Simulation summary

bare ruthenium(0001), reaction [C4H9S]* + Ru(dmpd)2 → dmpd* + [C4H9S]Ru(dmpd) (Ru(dmpd)2 = bis(2,4-dimethylpentadienyl)ruthenium) at a full inhibitor layer of butanethiol (bound by BuSH → C4H9S* + ½ H2; 5.7 per nm²), 1.57 nm² surface unit cell, gas-phase pressure of 10 Pa by transition-state theory on rev-vdW-DF2//r2SCAN+rVV10 (remark: not checked against measurements; a surface atom is drawn up, over an unknown barrier; an inhibitor lifts off the surface, over an unknown barrier; from a constrained structure, not a true saddle; with estimated vibrations) -> log10 of the rate constant of the reaction from the adsorbed state in s⁻¹ (250 °C) -60.4
reaction Br2* → 2 Br* on Al-terminated γ-TiAl(110) by harmonic transition-state theory on RPBE//rev-vdW-DF2 (remark: no saddle, as the path falls straight to the products; a reactant or product has no intact minimum) -> log10 of the backward rate constant in s⁻¹ (300 °C, per site at unit coverages) 4.4
PH3 adsorbed on Co/Si-terminated CoSi2(110) by optB88-vdW//rev-vdW-DF2 (remark: the same calculation in rev-vdW-DF2 missed its lab check) -> adsorption energy (negative if bound) -1.38 eV
amorphous TiO2 with 4.1 OH/nm², tetrakis(dimethylamido)hafnium adsorbed on a full inhibitor layer of ethanol (bound by EtOH + OH* → C2H5O* + H2O; 4.1 per nm²), 1.46 nm² surface unit cell, gas-phase pressure of 10 Pa by transition-state theory on optB88-vdW//r2SCAN+rVV10 (remark: not checked against measurements; one patch of a glass that a learned potential made; with estimated vibrations) -> log10 of the equilibrium fractional coverage by the intact molecule, ignoring reactions (250 °C) -2.2
InGaZnO4 in P2/m, V(Ga)-Hf(In) associate, q = -2 defect on the In lattice site with d(In–O) = 2.15–2.21 Å (×6), Ga/Zn row-ordered model by r²SCAN -> Bader charge of Ga (one atom 4.4 Å from the defect's centre) 1.93 e, Bader charge of Zn (one atom 4.4 Å from the defect's centre) 1.35 e, Bader charge of O (one atom 5.5 Å from the defect's centre) -1.31 e
gas-phase oxidative-addition TS for MoCl4 + SiH4 → MoH(SiH3)Cl4, singlet reaction channel by ωB97X-D3(BJ) -> magnitude of the imaginary frequency 72 cm-1, Cl-Si distance (additional bond between the two reactants) 2.83 Å, Cl-Si Mayer bond order (additional bond between the two reactants) 0.12, total Hirshfeld charge on the first reactant's atoms 0.02 e
alpha-quartz SiO2 in P3221, F on O's site next to a vacancy of Si, charge 0, C1 symmetry, local vibrational mode: the 2nd highest of 2, mainly a stretch of Si-F, in a phonon gap by HSE06 at r2SCAN's lattice (remark: its lab check passed, but had no case like this) -> harmonic wavenumber 978 cm-1
Si(100)-2×1 saturated with one NH2 and one H per dimer (NH2 groups aligned on one side of the row), band of the antisymmetric Si-C stretch of CH3 bonded to Si (mixed with the rock of CH3 bonded to Si; 2 modes per cell) at the reacting site after the step N-H* + SiMe3(NMe2) → N-SiMe3* + HNMe2, slab model with a cell area of 1.2 nm² by PBEsol (remark: not checked against measurements; the product may have lower forms; rough, from few k-points) -> infrared intensity (per cell, summed over both in-plane directions) 11 km/mol
bare GaN(10-10), O atom (in Cl2MoO2; bonded to Mo) of reacted MoO2Cl2 (split into ClMoO2 (on Ga and N) and Cl (on Ga)), coverage 1.01 per nm² by PBEsol ΔSCF on r2SCAN+rVV10 geometries (remark: not checked against measurements; other products may be lower; less sure, as electrons probably drifted into a level that the hole pulls down) -> core-level O 1s binding-energy shift (relative to O bonded to Mo in gaseous MoO2Cl2) -2.35 eV
monoclinic ZrO2 in P21/c, Al(Zr), charge +1, spin 1, about C1 symmetry, nucleus: Al with 6 O at 1.85 to 2.10 Å, part of the defect, 2.1 Å from the atom with the most spin by DD-PBE0 on HSE06 geometries (remark: a lower, rearranged state exists; the isotropic part lacks core polarization) -> isotropic ²⁷Al hyperfine coupling a -7.45 MHz, axial ²⁷Al hyperfine coupling b (A∥ = a + 2b) 0.42 MHz
oxygen vacancy in amorphous In–Ga–Zn–O (In:Ga:Zn = 4:2:3), E_F at CBM, ½O2 as reference state, 168-atom structure no. 1 by DD-PBE0 (remark: a learned potential made the glass; not checked against measurements) -> formation energy at the most stable site (charge 0) 2.75 eV
MFM capacitor at V = 0 (film: Pca21 HfO2 (001), both electrodes: VN (111) with N termination), d = 8 cation planes, B1-phase VN strained to be commensurate with the film, one domain, abrupt junctions, P referred to the cubic fluorite parent phase by r2SCAN+rVV10 (remark: not checked against measurements; an electrode reconstructed) -> out-of-plane zero-field polarization of the structure in the film's middle (counted from cubic fluorite) 72.3 μC/cm², electric displacement field in the film's middle 76.3 μC/cm², out-of-plane strain in the film's middle (relative to the bulk at the same in-plane lattice) -0.9 %